Calculated properties

When a (100)-oriented surface of MnP-type NiSi [Pnma] (slab thickness = 7.7 Å) is calculated with DFT-PBEsol, the D(E) averaged from about 0.2 eV below to about 0.2 eV above E<sub>F</sub> is 0.551 states/eV per atom.

When Pb substituting for Al (site 4 of 4) in GaAl2N3 [Cm] (1 in 12) is calculated with SCAN, the net μ<sub>spin</sub> per cell is 1 μB and the largest on-site spin moment is 0.190 μB.

When neutral Va<sub>Y</sub> (site 3 of 3) in Al1 In1 N8 Y6 [C2/m] (32-atom supercell) is calculated with DFT-PBEsol, the average outward relaxation of the first-neighbor shell around the defect is 0.173 Å and the largest atomic shift in the host crystal is 0.245 Å.

We ran vdW-DF-cx on Hf2Nb2C2PN [I4/mmm] and found that its D(E) averaged from about 0.4 eV below to about 0.4 eV above E<sub>F</sub> is 0.407 states/eV per atom.